In5GaNAs5 (Cm), at 2 GPa
functional: r2SCAN
atomic volume: 24.3 Å3/atom

Fe₃Ni₅ (No. 123), at a pressure of 3 GPa
functional: SevenNet-l3i5 (machine-learned potential)
atomic volume: 11.1 Å3/atom

Ba₂HgS₃ (No. 62)
functional: PBEsol
atomic volume: 27.3 Å3/atom

BaPtSi₃ (No. 107)
functional: rMS-RPBEl
atomic volume: 19.5 Å3/atom